DFT results

Crystal; Space group; System; lab value; Functional; Remark; Result
Ta4NbV3C8; Pmm2; neutral C vacancy (site 3 of 6), 32-atom cell; -; r2SCAN; -; electronic DOS in a window of about ±0.4 eV centered on the Fermi energy 0.417 states/eV per atom
(10-10) Nb2Co3Sn surface; P6_3/mmc, #194; d_slab = 12.9 Å; -; r2SCAN+rVV10; -; calculated E_gap 0.00 eV
HfZrN2O; I4mm, #107; -; -; HSE06; -; atomic volume 17.4 A^3/atom
CrIr2Rh; I-4m2, #119; -; -; MACE-MPA-0 (machine-learned potential); -; "elastic stiffness c44 215.1 GPa; Poisson's ratio (Hill) 0.245; aggregate compressional wave velocity V_P 5.867 km s⁻¹; transverse sound velocity v_t of the polycrystalline aggregate 3.412 km s⁻¹; Debye temperature (elastic) 468.6 K"
CaPd2Sn; -; (001) film, about 11 Å thick (on the ordered crystal's own axes), with Cd for the outermost Ca; -; HSE12; -; electronic DOS in a window of about ±0.2 eV centered on the Fermi energy 0.348 states/eV per atom
SrZnOTe; P63mc; -; -; HISS; -; "calculated smallest direct gap 3.199 eV; hole effective mass (harmonic mean over directions) 0.336 mₑ"
post-perovskite CaSnO3; -; -; -; PBEsol; doubtful; hole effective mass (harmonic mean over directions) 1.201 mₑ
(11-20) Pb3Sn2Se4Te surface; R3m, #160; d_slab = 4.3 Å; -; r2SCAN+rVV10; -; ionization potential (IP) 4.86 eV
MgTl2SiTe2Se2; C2, #5; -; -; HSE06; -; formation energy -0.61 eV atom⁻¹
(11-20) ScInS2 surface; R-3m, #166; d_slab = 7.4 Å; -; TASK; -; ionization potential (IP) 4.81 eV
Sc2RuAl3; P63/mmc; Cd substituting for Al, 16.7% Cd; -; r2SCAN; doubtful: the average over energy may be far from the value at the Fermi level itself, and can even change the other way; electronic DOS in a window of about ±0.4 eV centered on the Fermi energy 0.599 states/eV per atom
Sr4RhAg2; C2/m; (110) surface, 13.2 Å film; -; r2SCAN; -; "nearest-neighbor distance averaged over all atoms 2.915 Å; separation of the film's two opposite outermost atomic planes 12.14 Å; minimum interatomic distance 2.831 Å"
(100) Zr2TiO6 surface; P4_2/mnm, #136; d_slab = 7.1 Å; -; LDA; doubtful: it includes the strain energy of another functional's geometry; surface energy σ 1.35 J/m²
L12 Pt3In; -; -; band gap = 0 eV (Cu3Au type, a metal, no gap); SG4; -; calculated E_gap 0.00 eV
Sn3GeO8; C222, #21; -; -; DD-RSH-CAM; -; "calculated largest energy gap near the Fermi level 4.888 eV; calculated highest occupied to lowest unoccupied eigenvalue gap 4.888 eV"
InGaAl4P6; P3m1, #156; -; -; r2SCAN; -; "a 3.920 Å; unit cell dimension c 19.23 Å"
Sn5Ge5Si6; Cm, #8; -; -; PBEsol; -; bulk modulus K 62 GPa
Zr2TiIr2In3; Amm2, #38; Ta at the Zr position (Ta_Zr), 1 out of 6; -; r2SCAN; -; "a 3.200 Å; unit-cell parameter b 12.91 Å; unit cell dimension c 7.424 Å; average distance from the impurity site to the 12 nearest atoms 2.992 Å; volume change per atom -0.934 %"
ScMnAsO; P4/nmm; neutral O vacancy, 32-atom cell, from the pure elements; -; HSE06; doubtful: it includes the strain energy of another functional's geometry; formation energy E_f 5.07 eV
Hf2TiGa2; P4/mbm, #127; Si at the Ga position (Si_Ga), 1 out of 12; -; r2SCAN; -; substitutional energy -0.72 eV
(101) Ta5Cu4Ge4 surface; I4/m, #87; d_slab = 6.9 Å; -; HSE12s; -; calculated E_gap 0.00 eV
(001) Pd3Ag2Sn surface; P2/m, #10; d_slab = 20.8 Å; -; r2SCAN; -; electronic DOS in a window of about ±0.2 eV centered on the Fermi energy 0.320 states/eV per atom
Ti5GeSi2; Ama2, #40; -; -; MGGAC; -; electronic DOS in a window of about ±0.4 eV centered on the Fermi energy 0.637 states/eV per atom
RbTaP2O8; C2/m; F substituting for O (site 2 of 3), 1 in 24; -; PBEsol; -; "total magnetic moment per cell 1 μB; maximum spin magnetic moment on a single atom 0.167 μB"